Ru (ruthenium metal) (P6$_{3}$/mmc), Ti-Cl complex (substitutional Ti and off-center substitutional Cl on two Ru sites), 96-site cell, d$_{pair}$ = 3.50 Å, site-to-site distance 3.79 Å, 2 host neighbors in common, CN(Cl–Ru) = 3 / r2SCAN / excess relaxation volume of the pair over the two separated defects combined: 0.0 Å3 / largest shift in position of any host atom: 0.08 Å / Bader charge on Ti: 1.42 e / nearest Ti–Ru separation: 2.65 Å / off-center displacement of Ti: 0.02 Å / Bader charge on Cl: -0.47 e